Calculated properties

MgNb2O6 (Pbcn), (010) surface | band alignment (HSE06, as a correction to r2SCAN+rVV10) (remark: about 0.7 eV less on a face of like energy) | depth of the valence band edge below the water oxidation level at pH 7 with the HSE06 hybrid functional: 3.29 eV
zinc-blende CuI, (100) facet | band alignment (HSE06, as a correction to r2SCAN+rVV10) (remark: about 0.4 eV less on a face of like energy) | depth of the valence band edge below the water oxidation level at pH 7 with the HSE06 hybrid functional: 0.72 eV | lower of the HER and OER driving forces at pH 7 for the most stable facet (HSE06): 0.72 eV